Simulation summary

1. reaction 2 Ru(Me-amd)2(CO)2(g) + 3 SiH4(g) → Ru2Si3(s) + 4 CH3NCCH2(g) + 2 C2H4(g) + 4 CO(g) + 4 H2(g) + 4 NH3(g), Me-amd: N,N'-dimethylacetamidinate: ωB97M-V with measured sublimation enthalpies and rev-vdW-DF2's formation energy of the solid (remark: this method missed its lab check) ΔH(298 K) of reaction 3.31 eV
2. protolytic ligand substitution of IrF6(g) with (CH3)2NNH2(g) that produces Ir(CH3N(CH3)NH)F5(g) and releases HF(g): transition-state theory with Eckart tunneling on r²SCAN-D4//ωB97X-D3(BJ) (remark: the same calculation in ωB97M-V missed its lab check on rates; in ωB97M-V at 300 °C it's limited by collisions, so only an upper bound; needs a change of spin, so may be far slower; overstated, as the saddle lies below the reactants; strong spin-orbit coupling is left out) log10 of the second-order rate constant (cm^3 molecule^-1 s^-1) for the S = 3/2 pathway at 100 °C in the infinite-pressure limit -9.5, log10 of the second-order rate constant (cm^3 molecule^-1 s^-1) for the S = 3/2 pathway at 200 °C in the infinite-pressure limit -9.5, log10 of the second-order rate constant (cm^3 molecule^-1 s^-1) for the S = 3/2 pathway at 300 °C in the infinite-pressure limit -9.6, log10 of the second-order rate constant (cm^3 molecule^-1 s^-1) for the S = 3/2 pathway at 400 °C in the infinite-pressure limit -9.9